First-principles data

Task: estimate the r²SCAN+rVV10 result for the reaction Si-H + NH3 → Si-NH2 + H2 of one molecule with one Si-H bond in hydrogenated silicon-rich silicon nitride (SRN, a-SiN:H, H atomic fraction 13%) represented by Si<sub>52</sub>N<sub>56</sub>H<sub>16</sub> (at one 1.48 Å bond picked as typical, with the attacked Si bonded to H at 1.48, N at 1.75, N at 1.77 and Si at 2.41 Å, and the leaving H to 1 Si) (remark: this method missed its lab check on reaction energies; the glass is a bond-switching model; other bonds change too).
Answer: final-state energy relative to the free reactant molecule and pristine glass (by-product in the gas phase, negative if exoergic) -0.39 eV

Task: estimate the optB88-vdW//rev-vdW-DF2 result for the reaction CH3OH* → CH3* + OH* on Rh(211) precovered with 1.7 (MeCp) per nm² (supercell area of 1.78 nm²) (remark: not checked against measurements; the layer has a lower arrangement that the search missed).
Answer: reaction energy relative to isolated adsorbed species, without coadsorbate interactions -0.93 eV

Task: estimate the RPBE//r²SCAN+rVV10 result for the reaction O-H* + ZnEt2 → O-ZnEt* + C2H6 (first ligand exchange) on hydroxylated ZrO<sub>2</sub>(-111) (monoclinic) with 2.3 terminal OH, 2.3 bridging OH and 2.3 H<sub>2</sub>O per square nanometre (1.33 nm² supercell) (remark: not checked against measurements; other bonds change too).
Answer: E<sub>rxn</sub> (separated products vs. separated reactants) -0.28 eV, reaction energy excluding product desorption (separated reactants to adsorbed products) 0.00 eV and energy needed to release the adsorbed product into the gas phase -0.28 eV

Task: estimate the r²SCAN+rVV10 result for the etch step *Al + *OH + HCl(g) → *Al-Cl + H2O(g) (HCl turning OH into H2O) on alpha-Al<sub>2</sub>O<sub>3</sub>(0001) bearing 5.1 terminal OH/nm² and 5.1 bridging OH/nm² (cell area 1.37 nm²) (remark: not checked against measurements).
Answer: energy of reaction for infinitely separated reactants and products -0.33 eV, final-state energy relative to the separated reactants (products still adsorbed) -1.20 eV and energy required to desorb the volatile reaction product 0.87 eV

Q: What does RPBE//r²SCAN+rVV10 give for the reaction Al(CH3)3(g) → Al(CH3)2* + CH3* (dissociative adsorption) at neighbouring atoms of two dimers in one row (bare Si and bare Si) on otherwise H-covered Si(001) with a (2×1) reconstruction (2.36 nm² supercell) (remark: not checked against measurements)?
A: The reaction energy relative to the separated reactants is -2.00 eV.

Q: What does r²SCAN+rVV10 give for the etch step (*Ge)(*GeH)2Ge(NH2) + HCl(g) → (*Ge)(*GeH)GeCl(NH2) + *GeH2 (HCl breaking the Ge-Ge chain bond) on Ge(110) surface with each topmost Ge atom bonded to one H atom (cell area 1.36 nm²) (remark: not checked against measurements)?
A: The reaction energy from separated reactants to product is 0.75 eV.

Q: What does HSE06-D3(BJ)//r²SCAN+rVV10 give for the reaction Si2Cl6 → SiCl3* + SiCl3* (dissociative adsorption; SiCl3 = trichlorosilyl) on bare TiO<sub>2</sub>(110) (rutile) (1.15 nm² supercell) (remark: not checked against measurements; sensitive to the slab's thickness)?
A: The reaction energy relative to the separated reactants is -2.22 eV.

Q: What does r²SCAN+rVV10//rev-vdW-DF2 give for *CH<sub>3</sub>C(CH<sub>3</sub>)CH<sub>3</sub> → *CH<sub>3</sub>C(CH<sub>2</sub>)CH<sub>3</sub> + *H on NiAl(100) (Al-terminated) (remark: not checked against measurements)?
A: The reaction energy relative to isolated adsorbed species, without coadsorbate interactions is -0.44 eV.

Q: What does HSE06-D3(BJ)//r²SCAN+rVV10 give for the reaction GeH3* → GeH2* + H* (decomposition of an adsorbed fragment; the group's H moves to a surface Si atom that is two bonds from its site) at the two atoms of one dimer (Si-GeH3 and Si-H) on otherwise bare Si(001)-(2×1) with one Ge atom immediately beneath the site (2.36 nm² supercell) (remark: not checked against measurements)?
A: The Δ<sub>r</sub>E is 0.50 eV and the E<sub>rxn</sub> to the product, at the best site located is -1.02 eV.

Task: estimate the rev-vdW-DF2//r²SCAN+rVV10 result for the reaction AlCl3(g) + NH2* → NH(AlCl2)* + HCl(g) (exchange with a surface group; the two bonds swap partners) at a surface In atom on otherwise clean InN(10-10) surface (H adsorbed on a neighbouring N atom, 1.61 nm² slab cell) (remark: not checked against measurements; other bonds change too; the surface rearranged as it relaxed).
Answer: E<sub>rxn</sub> (separated products vs. separated reactants) -1.30 eV, reaction energy excluding product desorption (separated reactants to adsorbed products) -2.10 eV and energy needed to release the adsorbed product into the gas phase 0.80 eV

Task: estimate the optB88-vdW//rev-vdW-DF2 result for the reaction Ni(tmeda)Cl2* + Al* → Ni(tmeda)Cl* + AlCl* on Al-terminated Ni2Al3(10-11) (tmeda: tetramethylethylenediamine) (remark: this method puts whole depositions too far uphill).
Answer: reaction energy relative to isolated adsorbed species, without coadsorbate interactions -0.27 eV

Q: What does ωB97M-V//r²SCAN+rVV10 give for the ligand transfer F* + Zn(acac)2 → acac* + ZnF(acac), which hands acac to the added Al atom (originally bonded to 5 F) on α-AlF3(01-12) with one added AlF3 unit (1.92 nm² cell) (remark: not checked against measurements; the product has a lower form)?
A: The reaction energy from the strongest-bound state located to the separated products is 3.16 eV.

Task: estimate the optB88-vdW//rev-vdW-DF2 result for AlH(CH<sub>3</sub>)<sub>2</sub>Cl(ads) → Al(CH<sub>3</sub>)<sub>2</sub>Cl(ads) + H(ads) on Al/Cu-terminated η2-CuAl(001) in the b < c < a axis setting (remark: this method puts whole depositions too far uphill).
Answer: reaction energy relative to isolated adsorbed species, without coadsorbate interactions 0.10 eV

Q: What does optB88-vdW//rev-vdW-DF2 give for the surface step CpAlCl2(a) → AlCl2(a) + Cp(a) on a RuAl(110) slab terminated by both Al and Ru (remark: this method puts whole depositions too far uphill; an adsorbate's ring lies on the surface, and has nearly left its metal)?
A: The reaction energy relative to isolated adsorbed species, without coadsorbate interactions is 0.21 eV.

Task: estimate the rev-vdW-DF2//r²SCAN+rVV10 result for the ligand transfer O* + SO2Cl2 → O-SO2Cl* + Cl*, which hands Cl to a top Sc atom (originally bonded to 5 O) on bare bixbyite Sc2O3(111) (1.67 nm² cell) (remark: not checked against measurements; the ligand ends on another atom).
Answer: reaction energy from the separated reactants to the product -2.79 eV and lowest reaction energy found among the sites, separated reactants to product -3.10 eV

Q: What does rev-vdW-DF2 give for the reaction SiBrN(CH3)2* → SiN(CH3)2* + Br* on Si-terminated C49-TiSi2(021) (axes a < c < b) (remark: not checked against measurements)?
A: The reaction energy relative to isolated adsorbed species, without coadsorbate interactions is -0.54 eV.

Q: What does optB88-vdW//rev-vdW-DF2 give for *NH<sub>3</sub> + *F → *NH<sub>2</sub> + *HF over Si-terminated HfSi(210) (cell axes b < c < a) (remark: not checked against measurements)?
A: The reaction energy relative to isolated adsorbed species, without coadsorbate interactions is 1.67 eV.

Task: estimate the rev-vdW-DF2 on r²SCAN+rVV10 geometries result for the reaction Sr-O + HF → Sr-F + H-O of one molecule with one Sr-O bond in amorphous phase of SrTiO<sub>3</sub> (avg. over 3 typical bond sites) (remark: the same calculation in r2SCAN+rVV10 missed its lab check on reaction energies; a learned potential made the glass; the search is unsure in glasses with a metal; at some sites the attacked bond doesn't fully break).
Answer: energy of reaction from the separated gas molecule and glass, negative when energetically favored -0.74 eV

Task: estimate the optB88-vdW//rev-vdW-DF2 result for the reaction ScCp2* → Sc(Cp)* + (Cp)* on Sc/Si-terminated ScSi(010) (axes c < a < b) (remark: this method puts whole depositions too far uphill).
Answer: reaction energy relative to isolated adsorbed species, without coadsorbate interactions 0.82 eV

Q: What does RPBE//rev-vdW-DF2 give for the elementary step SiH<sub>2</sub>Cl<sub>2</sub>* → SiH<sub>2</sub>Cl* + Cl* on NbSi<sub>2</sub>(10-12) (Si termination) with CH<sub>3</sub>O pre-adsorbed at 7.8 per nm² (supercell area of 1.53 nm²) (remark: not checked against measurements; the surface itself rearranges; an adsorbed state may be short-lived; it may split as it lands; the layer rearranges into a higher form than its reference, and a lower one may exist)?
A: The reaction energy relative to isolated adsorbed species, without coadsorbate interactions is 1.71 eV.

Task: estimate the optB88-vdW//rev-vdW-DF2 result for the reaction Al(dmap)(CH3)2* → Al(CH3)2* + dmap* on Ni(111) (dmap: 1-dimethylamino-2-propoxide) (remark: this method puts whole depositions too far uphill; a pose with a barely broken bond is lower).
Answer: reaction energy relative to isolated adsorbed species, without coadsorbate interactions 0.05 eV

Q: What does RPBE//r²SCAN+rVV10 give for the reaction Te (adatom) + Si (top layer) → Te (top layer) + Si (adatom) (an adatom's exchange into the top layer) on bare Si<sub>0.75</sub>Ge<sub>0.25</sub>(001)-2×1 surface, epitaxially strained to silicon (−1.0%) (2.36 nm² supercell) (remark: not checked against measurements; a bare dimer is flat rather than buckled in some state; one random arrangement of the alloy)?
A: The Δ<sub>r</sub>E is 0.85 eV.

Q: What does rev-vdW-DF2//r²SCAN+rVV10 give for the etch step (*N)2(*NH)Si(NH2) + HF(g) + HF(g) → (*N)2SiF(NH2)···*NH2 + HF(g) (HF adding across the Si-N back bond (to *NH), with a second HF as the proton's relay) on amorphous Si3N4 with 4.3 NH2 and 4.3 NH per nm² (at the Si that starts bonded to N at 1.71, N at 1.71, N at 1.81 and N at 1.85 Å, 1.16 nm² cell) (remark: not checked against measurements; its edge-sharing tetrahedra may be unusually reactive; one patch of a glass that a learned potential made; one site of one small amorphous model; other bonds change too; the surface is metastable, as it has a lower form)?
A: The energy of reaction for infinitely separated reactants and products is -2.64 eV, the final-state energy relative to the separated reactants (products still adsorbed) is -3.03 eV and the energy required to desorb the volatile reaction product is 0.39 eV.

Task: estimate the RPBE//r²SCAN+rVV10 result for the ligand transfer F* + SiFCl3 → Cl* + SiF2Cl2, which hands Cl to a top Hf atom (originally bonded to 5 F and 3 O) on fluorine-terminated m-HfO<sub>2</sub>(-111) with a F surface density of 18.3 nm⁻² (1.31 nm² supercell) (remark: not checked against measurements; other bonds change too; the product has a lower form; the starting site has a lower form; the surface is metastable, as it has a lower form).
Answer: reaction energy at infinite separation of both reactants and products 1.11 eV and energy of the desorbed gaseous product relative to its adsorbed state -0.18 eV

Q: What does PBE0-D3(BJ) on r²SCAN+rVV10 geometries give for the reaction Hf-O + CH3OH → Hf-OCH3 + H-O of one molecule with one Hf-O bond in amorphous HfSiO4 (at one 2.11 Å bond picked as typical, with the attacked Hf bonded to 6 O, and the leaving O to 1 Si and 2 Hf at angles of 92° and 135° to the bond) (remark: the same calculation in r2SCAN+rVV10 missed its lab check on reaction energies; a learned potential made the glass; other bonds change too; the search is unsure in glasses with a metal; the attacked bond doesn't fully break)?
A: The energy of reaction from the separated gas molecule and glass, negative when energetically favored is 1.48 eV.

Task: estimate the RPBE//rev-vdW-DF2 result for the reaction Ni(tmeda)Cl2* + SiCl3* → Ni(tmeda)Cl* + SiCl4* on Ni/Si-terminated NiSi(010) (axes b < a < c) (tmeda: tetramethylethylenediamine) (remark: this method puts whole depositions too far uphill; may include a sideways shift of the top layer, which this method favours).
Answer: reaction energy relative to isolated adsorbed species, without coadsorbate interactions 0.14 eV

Q: What does r²SCAN+rVV10//rev-vdW-DF2 give for the O-transfer step from adsorbed CHC(O)CO to the Ir(100) surface, CHC(O)CO* → CHC(C)O* + O* (remark: not checked against measurements)?
A: The reaction energy relative to isolated adsorbed species, without coadsorbate interactions is -0.07 eV.

Q: What does rev-vdW-DF2 give for H transfer from adsorbed SiH<sub>2</sub>Br<sub>2</sub> to the Mo/Si-terminated tetragonal MoSi<sub>2</sub>(110) surface to give SiHBr<sub>2</sub>* and H* (remark: not checked against measurements)?
A: The reaction energy relative to isolated adsorbed species, without coadsorbate interactions is -0.05 eV.

Task: estimate the optB88-vdW//rev-vdW-DF2 result for SiHI(a) → SiI(a) + H(a) on CoSi<sub>2</sub>(110)-Co/Si (remark: not checked against measurements).
Answer: reaction energy relative to isolated adsorbed species, without coadsorbate interactions -0.26 eV

Q: What does RPBE//rev-vdW-DF2 give for the reaction cyclo[C(CH2)CCHCHCH]* → cyclo[C(CH)CCHCHCH]* + H* on Si-terminated PtSi(011) (axes b < a < c) precovered with 15.8 Si per nm² (1.58 nm² cell) (remark: not checked against measurements; the surface itself rearranges; the layer rearranges into a lower form than its reference; an adsorbed state may be short-lived; the search may have missed a lower arrangement of the layer)?
A: The reaction energy relative to isolated adsorbed species, without coadsorbate interactions is 0.46 eV.

Q: What does RPBE//rev-vdW-DF2 give for the reaction cyclo[CCCHCHCH]* → CCHCHCHC* on Al-terminated D023-ZrAl3(110) (remark: not checked against measurements)?
A: The reaction energy relative to isolated adsorbed species, without coadsorbate interactions is 0.65 eV.

Q: What does r²SCAN+rVV10//rev-vdW-DF2 give for the formation of HF* and Al* from AlF* and H* on Pt(111) (remark: this method puts whole depositions too far uphill)?
A: The reaction energy relative to isolated adsorbed species, without coadsorbate interactions is 2.60 eV.